| formula | system | functional | remark | base-10 logarithm of the per-site net rate in s⁻¹ at 250 °C, assuming no competing reactions | base-10 logarithm of the per-site net rate in s⁻¹ at 400 °C, assuming no competing reactions | base-10 logarithm of the per-site net rate in s⁻¹ at 550 °C, assuming no competing reactions |
|---|---|---|---|---|---|---|
| pristine Mo(110) | reaction MoCl5 → MoCl4* + Cl* at a full inhibitor layer of p-toluidine (bound by toluidine → C7H8N* + ½ H2; 2.0 per nm²), 1.54 nm² supercell, gas pressure 10 Pa | transition-state theory on rev-vdW-DF2//r2SCAN+rVV10 | not checked against measurements; no saddle was found; the adsorbed precursor is ionized, so this holds only at about one per cell; the inhibitors move aside, over an unknown barrier; the product can fall back, so it assumes a further step that takes 1 s; the products lie above the transition state; with estimated vibrations | -3.3 | -2.9 | -2.6 |